Computed values

Calculations on the reaction O-SiI3* + H2O → O-SiI2(OH)* + HI (co-reactant's ligand exchange; following O-H* + SiI4 → O-SiI3* + HI; the grafted Si is bonded to one O of the surface) on SiO$_{2}$(101) (α-cristobalite, 4.9 single silanols/nm²) (simulation cell of area 1.63 nm²) with HSE06-D3(BJ)//r2SCAN+rVV10 yield an energy of the slab's lowest unoccupied state relative to the vacuum level after reaction and removal of any gas-phase product of -1.83 eV. With r2SCAN+rVV10, we obtain for the etch step (*C)2(*CH)CH + HCl(g) → (*C)2(*CH)CCl + H2(g) (HCl replacing H) on diamond(100)-(2×1), with one H on each dimer atom (in-plane cell area of 1.01 nm²) (remark: its k-points omit Γ, so the gap may be too wide) a slab LUMO energy vs. vacuum after reaction, with any gas-phase product removed of -0.68 eV. Calculations on the reaction Ga(CH3)3(g) + H* → Ga(CH3)2* + CH4(g) (exchange with a surface group; the two bonds swap partners) at a surface Ge atom next to Ge on H-terminated Si(001)-(2×1) (simulation cell of area 2.36 nm²) with r2SCAN+rVV10 (remark: its k-points omit Γ, so the gap may be too wide) yield an energy of the slab's lowest unoccupied state relative to the vacuum level after reaction and removal of any gas-phase product of -3.22 eV.